Computed values

We ran transition-state theory on HSE06-D3(BJ)//r²SCAN+rVV10 with a CCSD(T) cluster correction on the etch step (*N)SiF3 + H(g) → *N• + SiHF3(g) (H• breaking the last Si-N back bond, from the Si side; once the site has reacted with 2 HF) on β-Si3N4(0001) with a mixed termination of 6.0 NH and 6.0 F per nm² (1.50 nm² cell) (remark: this method missed its lab check on barriers; a lower path may exist; semilocal DFT tends to lower or remove radicals' barriers) and found that its base-10 logarithm of the reaction rate in s⁻¹ per unoccupied site, starting from the gaseous reactant at 1 Torr and 25 °C is -16.5, its base-10 logarithm of the reaction rate in s⁻¹ per unoccupied site, starting from the gaseous reactant at 1 Torr and 250 °C is -7.4 and its base-10 logarithm of the reaction rate in s⁻¹ per unoccupied site, starting from the gaseous reactant at 1 Torr and 600 °C is -2.6.
We ran transition-state theory on HSE06-D3(BJ)//r²SCAN+rVV10 with a ωB97M-V cluster correction on the etch step (*Ge)GeF3 + Br(g) → *Ge• + GeBrF3(g) (Br• breaking the last Ge-Ge back bond; once the site has reacted with 2 F2) on F-terminated Ge(110) with one F per top-layer Ge atom (1.36 nm² cell) (remark: r2SCAN+rVV10 missed its lab check on barriers; semilocal DFT tends to lower or remove radicals' barriers; without the halogen atom's spin-orbit coupling) and found that its log10 of the rate per vacant site in s⁻¹ for barrier crossing from the gas phase, 1 Torr and 25 °C is -0.3, its log10 of the rate per vacant site in s⁻¹ for barrier crossing from the gas phase, 1 Torr and 250 °C is 1.6 and its log10 of the rate per vacant site in s⁻¹ for barrier crossing from the gas phase, 1 Torr and 600 °C is 2.6.
We ran transition-state theory on RPBE//r²SCAN+rVV10 on the etch step (*O)3SiF + H2O(g) → (*O)2SiF(OH) + *OH (H2O breaking the Si-O back bond) on α-quartz SiO2(10-10) with 7.6 × 10¹⁴ vicinal silanols cm⁻² (1.31 nm² cell) (remark: r2SCAN+rVV10 missed its lab check on barriers) and found that its base-10 logarithm of the reaction rate in s⁻¹ per unoccupied site, starting from the gaseous reactant at 1 Torr and 250 °C is -12.0, its base-10 logarithm of the reaction rate in s⁻¹ per unoccupied site, starting from the gaseous reactant at 1 Torr and 600 °C is -6.6, its log10(k/s⁻¹) for barrier crossing from the adsorbed state at 25 °C is -16.2, its log10(k/s⁻¹) for barrier crossing from the adsorbed state at 250 °C is -4.1 and its log10(k/s⁻¹) for barrier crossing from the adsorbed state at 600 °C is 2.3.
When the etch step (*Si)3CH + HF(g) → (*Si)3CF + H2(g) (HF replacing H) on (000-1)-oriented 4H-SiC in which every outermost carbon atom carries one hydrogen atom (0.98 nm² cell) is calculated with transition-state theory on HSE06-D3(BJ)//r²SCAN+rVV10 with a ωB97M-V cluster correction (remark: r2SCAN+rVV10 missed its lab check on barriers; on the hexagonally stacked one of this polytype's two terraces), the base-10 logarithm of the reaction rate in s⁻¹ per unoccupied site, starting from the gaseous reactant at 1 Torr and 25 °C is -63.5, the base-10 logarithm of the reaction rate in s⁻¹ per unoccupied site, starting from the gaseous reactant at 1 Torr and 250 °C is -34.5, the base-10 logarithm of the reaction rate in s⁻¹ per unoccupied site, starting from the gaseous reactant at 1 Torr and 600 °C is -18.9, the log10(k/s⁻¹) for barrier crossing from the adsorbed state at 25 °C is -57.5 and the log10(k/s⁻¹) for barrier crossing from the adsorbed state at 250 °C is -27.5.
When the etch step HBr(g) → Br (on 1 Al) + H (on 1 O), with the surface's O-Al and O-Al parted (HBr splitting its H-Br bond, starting over Al and O) on a-Al2O3 with F at an areal density of 7.2 × 10¹⁴ cm⁻² (1.11 nm² cell) is calculated with transition-state theory on HSE06-D3(BJ)//r²SCAN+rVV10 (remark: not checked against measurements; a lower path may exist; a surface atom is also pulled from its site; one patch of a glass that a learned potential made; the surface is metastable, as it has a lower form), the base-10 logarithm of the reaction rate in s⁻¹ per unoccupied site, starting from the gaseous reactant at 1 Torr and 600 °C is 4.3, the log10(k/s⁻¹) for barrier crossing from the adsorbed state at 25 °C is 6.4, the log10(k/s⁻¹) for barrier crossing from the adsorbed state at 250 °C is 9.3 and the log10(k/s⁻¹) for barrier crossing from the adsorbed state at 600 °C is 10.8.